DFT results

1. Cd₄SnSiO₈ (F4̄3m): BLYP mixing energy relative to Cd₂SnO₄ and Cd₂SiO₄ in the Fd3̄m structure 21.00 meV atom⁻¹